DFT results

LiNbO3-type ZnTiO3 in R3c
functional: DFT-r2SCAN
net magnetic moment: 0.0 μB/atom

FeB$_{3}$O$_{6}$ in P6$_{3}$/m
functional: r²SCAN+U
net magnetic moment: 0.0 μB/atom

BiOF in C2/m
functional: DFT-HSE06
net magnetic moment: 0.0 μB/atom

barium gallate in Cccm
functional: DFT-r2SCAN
net magnetic moment: 0.0 μB/atom

Ba$_{2}$CrZn$_{2}$As$_{2}$O$_{2}$ in I4/mmm
functional: DFT-r2SCAN
net magnetic moment: 0.0 μB/atom

In$_{4}$Sn$_{3}$O$_{12}$ in P-1
functional: DFT-r2SCAN
net magnetic moment: 0.0 μB/atom

Mg1 Mn1 Ni2 Si2 in P2₁/m, monoclinic
functional: DFT-r2SCAN
net magnetic moment: 0.0 μB/atom

YbBi$_{2}$O$_{4}$Br in P4/mmm
functional: DFT-r2SCAN
net magnetic moment: 0.0 μB/atom